Computed values

Task: estimate the DFT (PBEsol) result for Pd5Ag2 [C2/c, no. 15].
Answer: elastic Debye temperature 271.8 K